First-principles data

r²SCAN+rVV10 predicts that Pb6S2SeTe3 (space group C2/m) (remark: doubtful) has an electron band mass of 0.15 m0. rVV10 predicts that a two-dimensional structure of GeI2 (space group R-3m) (2 layers thick) has an electron band mass of 0.22 m0. LDA gives Hf2Pt2InSb (space group I-42d) (remark: doubtful) an electron band mass of 0.78 m0. HISS predicts that a two-dimensional structure of SrBiSe2F (space group P4/nmm) (2 layers thick) has an electron band mass of 0.10 m0. PBEsol predicts that Cs5CuSb2 (space group R-3m) has an electron band mass of 0.20 m0. MS1 predicts that Ag2TeS2Se (space group Cmc21) has an electron band mass of 1.13 m0. mBEEF predicts that CsRbAg6Te2S2 (space group Cm) has an electron band mass of 0.56 m0. r2SCAN predicts that RbTl3Ta2S2Br10 (space group Pmm2) has an electron band mass of 1.12 m0. r²SCAN+D3(BJ) predicts that Sn3PtS8 (space group P2/m) has an electron band mass of 1.90 m0. HSEsol predicts that Cs2CuAuCl2Br4 (space group I4/mmm) has an electron band mass of 0.57 m0. HSE06 predicts that CsKSiH6 (space group F-43m) has an electron band mass of 0.45 m0. revTPSS gives TiSnSi2O8 (space group Pmmm) an electron band mass of 0.87 m0. PBEsol gives SrSnS2 (space group P21/m) an electron band mass of 0.24 m0. WC gives BaGa2O4 (space group P6322) an electron band mass of 0.35 m0. r2SCAN predicts that CuCd2InS4 (space group I-42m) has an electron band mass of 0.11 m0. BEEF-vdW gives a two-dimensional structure of Sn3ZnO4 (space group Amm2) (3 layers thick) an electron band mass of 0.50 m0.